Simulation summary

- RuAsP (P2/m, No. 10): PBEsol calculated smallest valence-to-conduction band gap at the same k-point 0.818 eV
- In6WO12 (R-3), +1.5% biaxial strain in the (11-20) plane: HSE06 calculated smallest valence-to-conduction band gap at the same k-point 3.657 eV, strain energy per atom 4.210 meV per atom, average of the two in-plane principal stresses (tension taken as positive) 3.854 GPa
- Cd3GeS3Te (Amm2), -4.5% biaxial strain in the (001) plane, other dimensions held: DD-r2SCANH calculated smallest valence-to-conduction band gap at the same k-point 2.301 eV
- Li3NbO4 (I4/mmm, No. 139): HSE06 calculated smallest valence-to-conduction band gap at the same k-point 2.714 eV
- C12H4F4Cl2O2 (P-1, No. 2): HSE06+D3(BJ) calculated smallest valence-to-conduction band gap at the same k-point 2.516 eV
- ordered Hg0.75Zn0.25Te (Amm2, No. 38): HSE06 calculated smallest valence-to-conduction band gap at the same k-point 0.368 eV
- ordered GeS0.25Se0.25Te0.5 (C2/m, No. 12): r2SCAN calculated smallest valence-to-conduction band gap at the same k-point 0.304 eV
- C6H4S4 (P21/c, No. 14), at 4.5 GPa: HSE06+D3(BJ) calculated smallest valence-to-conduction band gap at the same k-point 1.674 eV, orientationally averaged effective hole mass (harmonic average) 1.450 m₀
- Ag7Zr6F31 (R-3, No. 148), +1% uniaxial strain along [11-20], other dimensions held: GW (G0W0 from r2SCAN) calculated smallest valence-to-conduction band gap at the same k-point 5.877 eV
- Cs3AgGe4 (Pmmn, No. 59): HSE06@PBE calculated smallest valence-to-conduction band gap at the same k-point 1.751 eV
- KMgBiI6 (P312), +1.5% biaxial strain in the (0001) plane: HSE06 calculated smallest valence-to-conduction band gap at the same k-point 3.614 eV, orientationally averaged effective hole mass (harmonic average) 2.897 m₀, strain energy per atom 1.583 meV per atom, average of the two in-plane principal stresses (tension taken as positive) 0.385 GPa
- ScAgSe2 (C2/m): evGW@r2SCAN calculated smallest valence-to-conduction band gap at the same k-point 2.870 eV